First-principles data

We ran DFT-PBEsol on Al₂AsPO₈ in I4̄ and found that its ΔE_f is -2.29 eV/atom.
We ran DFT-PBEsol on Hf₃P₂ in Pnma and found that its near-Fermi-level density of states (DOS, window half-width ≈ 0.4 eV) is 0.449 states/eV per atom.